Calculated properties

crystal & space group & case & functional & remark & result \\
\hline
cubic titanium nitride (TiN) & Fm-3m, #225 & cadmium on the titanium site (CdTi), rich limits from the elemental reference phases or the onset of spontaneous vacancy formation, neglecting secondary compound phases & PBEsol on r2SCAN geometries & not checked against measurements & solution energy of Cd under Ti-rich conditions, relative to bulk Cd 5.29 eV; solution energy of Cd under N-rich conditions, relative to bulk Cd 2.75 eV \\
C migration toward the Sc-terminated (010) face of ScSi from below & - & axes c < a < b, 1.7 C atoms/nm², from its most stable site 2.15 to 4.3 Å deep to that up to 2.15 Å deep & r2SCAN+rVV10 on rescaled rev-vdW-DF2 geometries & not checked against measurements; run without spin, though it may be magnetic & E_a (overall, without ZPE) 1.63 eV \\
Σ59 (7-13)[11-2] symmetric tilt grain boundary in bcc W & - & - & PBEsol with spin–orbit coupling + Landauer transport & the same calculation in r2SCAN missed its lab check & area-specific resistance 1.45 fΩ m²; average probability of electron reflection 53.6 %; Landauer conductance divided by cross-sectional area 0.3703 ×10¹⁵ S/m² \\
cubic cobalt disilicide (CoSi2) & Fm-3m, #225 & tungsten-vacancy pair (W_i–Vac_Co), in a hole beside the vacant site & RPBE + defect scattering theory & not checked against measurements & residual resistivity per atomic percent in the dilute limit 23.7 μΩ cm per at.% \\
breaking of the silicon–silicon bond in Si(OH)3-Si(SiH3)2GeH3 (a molecular model of SiGe) by the HF2⁻ ion in water & - & 3 additional explicit water molecules, 1 M etchant, associative mechanism & ωB97M-V/SMD//B3LYP-D4 & this method missed its lab check & electronic energy of the post-reaction complex with respect to the separated reactants -169.3 kJ/mol \\
the aqueous equilibrium [Sn(H2O)5]²⁺ + C10H12N2O8⁴⁻ ⇌ [Sn(C10H12N2O8)]²⁻ + 5 H2O & - & ligand, in any protonation state: ethylenediaminetetraacetate & PBE0-D3(BJ)/SMD//B3LYP-D4 with 12 explicit outer waters & the same calculation in ωB97M-V/SMD missed its lab check; the method's mean absolute error on like measurements is 3.3 log units & binding constant expressed as log10 K at 25 °C 31.5 \\
the reaction SiH3N(CH3)2* → N(CH3)2* + SiH3* on Si-terminated tetragonal WSi2(112) precovered with 12.9 O per nm² & - & 1.24 nm² cell & optB88-vdW//rev-vdW-DF2 & the same calculation in rev-vdW-DF2 missed its lab check on clean surfaces' barriers; the surface itself rearranges; may include a further rebuilding of the surface; it binds differently on the clean surface & ΔE_TS relative to the clean surface (gas-phase reference for both) 0.83 eV \\
Si-H bond of SiH(NH2)2-H, a model cluster for hydrogen-rich nitride or polysilazane, oxidized by aqueous HO2⁻ & - & 3 more waters included explicitly, 1 mol dm⁻³ etchant, oxidation proceeds stepwise & B3LYP-D4/C-PCM & this method missed its lab check; probably overstates the barrier, as another protonated group would leave first & Gibbs free energy increase at 25 °C between the two points that define the ωB97M-V barrier 61.5 kJ/mol \\